Compound  Case  Functional  Mean distance from C to 3 O neighbours (for the defect's C) [Å]
α-aluminium oxide  Mg$_{\mathrm{Al}}$–C$_{\mathrm{Al}}$ complex, charge state -1, C1 symmetry  HSE06 at r2SCAN's lattice  1.391